At the r2SCAN level, Zn₂SnO₄ (space group R3̄) shows an average volume per atom of 12.9 Å³ per atom.

According to r2SCAN, La31Sb (space group Pm-3m) has a D_calc of 6.37 g/cm^3, a cohesive energy of 3.95 eV atom⁻¹ and a DOS(E_F) of 1.68 per eV per atom.

According to DD-r²SCANH with spin-orbit coupling, AgZnGaS₃ (space group Cm) has a computed VBM–CBM gap of 2.33 eV.

At the r²SCAN+rVV10 level, Sn₇TeI₁₂ (space group R3̄) shows a bulk modulus B of 16 GPa.

At the r²SCAN+rVV10 level, InSiS₃ (space group P1) shows an average volume per atom of 23.5 Å³ per atom.

At the r²SCAN+rVV10 level, As₄Se₃ (space group Pnma) shows a ΔH_f of -0.08 eV atom⁻¹.

According to r2SCAN, the (001) PdCd₃ surface (space group I4/mmm) has a surface energy σ of 0.88 J/m².

At the r2SCAN level, CaPd₅Te (space group P4/mmm) shows an average volume per atom of 18.1 Å³ per atom.

According to RPBE, the (110) Mo₃Al₂C surface (space group P4₁32) has a H adsorption energy (RPBE) of -0.73 eV.

At the r²SCAN+rVV10 level, InNb₂S₄ (space group Imm2) shows a shear modulus of elasticity of 30 GPa and a modulus of elasticity in tension of 74 GPa.

According to r²SCAN+rVV10, La₅Te₄I (space group I4/m) has a shear modulus of elasticity of 20 GPa and a modulus of elasticity in tension of 53 GPa.

According to r2SCAN, the (201̄) Cu₂TiTe₃ surface (space group C2/m) (remark: on (20−1), N next to Ti, H to Te and Ti) has a dissociation barrier of adsorbed NH₃ (r2SCAN) of 1.99 eV, a r2SCAN E_act for surface dissociation of NH₃ (gas-phase initial state) of 1.09 eV, a final-state energy for NH₃ dissociation onto adjacent sites (r2SCAN) of 1.02 eV and a NH₃ dissociation TS energy (r2SCAN) of 1.09 eV.

According to HSE06, BaLaH₅ (space group I4₁md) has a computed E_g (direct) of 2.53 eV and a computed band gap with SOC of 2.53 eV.

According to r²SCAN+rVV10, the (110) Na₂HgSiTe₄ surface (space group I4̄) has a surface energy σ of 0.33 J/m².

At the r2SCAN level, TiMo (space group Pm3̄m) shows a D_calc of 7.62 g/cm^3, a cohesive energy of 5.16 eV atom⁻¹ and a DOS(E_F) of 1.814 per eV per atom.

At the r2SCAN level, an interstitial Al atom in Mn₄Ni₁₅Ga (space group P4/mmm) (remark: with the framework broken) shows a single-atom aluminum binding energy in the host of -2.06 eV.